- SnGe3 (P3m1), Al substituting for Ge (site 3 of 9), 1 in 27: DFT (PBEsol) substitution energy E_sub 0.02 eV
- hexagonal TaWS4 (P-6m2, hexagonal), I_S (next to 3 Ta), 1/16 substitution: optB86b-vdW (remark: doubtful: it includes the strain energy of another functional's geometry) substitution energy E_sub 0.60 eV
- hexagonal tantalum diselenide (TaSe2) (P6_3/mmc, hexagonal), Cl_Se, 1/16 substitution: PBE+D3(BJ) substitution energy E_sub -0.89 eV
- monoclinic NbW2S4Se2 (Cm, monoclinic), Br_S (site 3 of 4), 1/12 substitution: PBE+D3(BJ) substitution energy E_sub 0.57 eV
- A15 Mo3Ga, Li_Ga, 1/8 substitution: DFT (PBE) substitution energy E_sub 1.74 eV
- zinc-blende gallium(III) arsenide (F-43m, cubic), Al_Ga, 1/16 substitution: PET-MAD-S 1.6+D3(BJ) (machine-learned potential) substitution energy E_sub -0.30 eV
- hcp osmium, Co_Os, 1/36 substitution: SevenNet-0 (machine-learned potential) substitution energy E_sub 0.56 eV
- cubic thorium hexaboride (ThB6) (Pm-3m, cubic), Zr_Th, 1/4 substitution: LDA+SOC (remark: doubtful) substitution energy E_sub 2.55 eV
- rhombohedral Al5BN6 (R3, rhombohedral), Si_B, 1/4 substitution: DFT (PBEsol) substitution energy E_sub 1.26 eV
- Ti2CGe MAX phase (P6_3/mmc, hexagonal), Mo_Ti, 1/16 substitution: r2SCAN meta-GGA (remark: doubtful: it includes the strain energy of another functional's geometry) substitution energy E_sub 1.30 eV
- LiBO2 (P21/c), Cl substituting for O (4-fold site), 1 in 16: SCAN (remark: doubtful: it includes the strain energy of another functional's geometry) substitution energy E_sub 5.04 eV
- trigonal Ga2SeS (P3m1, trigonal), Br_S (site 1 of 2), 1/8 substitution: PBE+D3(BJ) substitution energy E_sub 1.12 eV
- orthorhombic TiMo2ReS8 (Pmm2, orthorhombic), N_S (next to 2 Mo and 1 Ti), 1/16 substitution: PBE+D3(BJ) substitution energy E_sub 1.81 eV
- trigonal tin(IV) nitride (Sn3N4) (P31c, trigonal), O_N (site 4 of 4), 1/16 substitution: DFT (PBEsol) substitution energy E_sub -2.45 eV
- hexagonal-diamond germanium, In_Ge, 1/36 substitution: DFT (PBEsol) substitution energy E_sub 0.60 eV
- monoclinic Ge5Si5C2 (Pm, monoclinic), Sb_Ge (site 2 of 5), 1/20 substitution: PET-OMat-S (machine-learned potential) substitution energy E_sub 0.20 eV
- trigonal TiMo3C2N2 (P-3m1, trigonal), Se_C, 1/8 substitution: r2SCAN meta-GGA (remark: doubtful: it includes the strain energy of another functional's geometry) substitution energy E_sub 2.47 eV
- WMoSe2Te2 (P3m1), Ta substituting for W, under +2.25% of biaxial strain in the (0001) plane, 1 in 4: rev-vdW-DF2 substitution energy E_sub -0.82 eV
- rhombohedral Ni3In2S2 (R-3m, rhombohedral), Ga_In (6-fold site), 1/8 substitution: MACE-MPA-0 (machine-learned potential) substitution energy E_sub 0.10 eV
- TiNbAlC (P-3m1), W substituting for Ti, 1 in 8: DFT (PBEsol) (remark: doubtful) substitution energy E_sub 0.69 eV
- InGaSSe, Pb substituting for In in a sheet, 1 in 9: DFT (PBE) substitution energy E_sub 1.43 eV
- triclinic Mn4Al11, Co_Mn (site 1 of 2), 1/8 substitution: DFT (PBE) substitution energy E_sub -0.44 eV
- In6P5As (P1), Se substituting for P (site 4 of 5), 1 in 10: PET-MAD-S 1.6+D3(BJ) (machine-learned potential) substitution energy E_sub -0.42 eV
- Li4Rh2HgSi (R3m), Ge substituting for Si, 1 in 4: DFT (PBE) (remark: doubtful: it includes the strain energy of another functional's geometry) substitution energy E_sub 0.26 eV